DFT results

When an O atom (bonded to 1 In and 2 Ga; 2.60 Å from the defect) at interstitial H (charge -1; as H on metal; nearest metals In at 1.8 Å, Ga at 2.1 Å, Ga at 2.6 Å, Ga at 2.8 Å and Ga at 2.8 Å) in melt-quenched amorphous InGaZnO4 (quench rate 3 K/ps) is calculated with r2SCAN (remark: such values missed their lab check; a learned potential made the glass; usually not the lowest form at this charge; includes a lasting rearrangement of the glass), the ¹⁷O C_Q is -3.95 MHz and the EFG tensor asymmetry is 0.62.